DFT (LDA) run on TaNbN2 (Imm2, no. 44) finished: elastic Debye temperature = 712.4 K
DFT-PBE run on Ba2ZrSnO6 (P4/mmm, no. 123) finished: elastic Debye temperature = 497.9 K
PET-OMat-S (machine-learned potential) run on InGa3AlP5 (R3m, no. 160) finished: elastic Debye temperature = 398.2 K
DFT-PBEsol run on HfMoN2 (P-6m2, no. 187) finished: elastic Debye temperature = 613.1 K
DFT-PBE run on lonsdaleite (C) (P63/mmc) finished: elastic Debye temperature = 2223 K; vs lab value: C (diamond, Fd-3m): Debye temperature = 1860 K (approximate value)
SevenNet-0+D3(BJ) (machine-learned potential) run on MgNb2O6 (P2/c, no. 13) finished: elastic Debye temperature = 452.2 K
PET-OMAD-S (machine-learned potential) run on Sn3Ge7C2 (Cm) finished: elastic Debye temperature = 293.6 K
MACE-MPA-0 (machine-learned potential) run on NiSiN2 (P3m1, no. 156) finished: elastic Debye temperature = 518.0 K